Crystal, Symmetry, Case, Method, Result
Sc5NiAg4, P4/mmm, "(110) surface, 6.9 Å film", r²SCAN, N(E) within ~0.2 eV of EF 0.934 states/eV per atom
BaGaGe, "P6_3/mmc, #194", -, r²SCAN, unit-cell edge length a 4.332 angstrom; lattice parameter c 20.62 angstrom